Calculated properties

HSE06 at r²SCAN's lattice predicts that the (Cu_i–C_Si) defect complex in alpha-quartz silica in P3221, trigonal (charge 0, C1 symmetry, local vibrational mode: the 2nd highest of 3, mainly a stretch of O-C) (remark: its lab check passed, but had no case like this) has a wave number within the harmonic approximation of 1457 cm⁻¹.